Simulation summary

r2SCAN meta-GGA predicts that Sc2RhAl3 [R-3m, No. 166] has a color coordinate L* of 79, a CIELAB a* of 2, a b* of 12 and a C* of 13.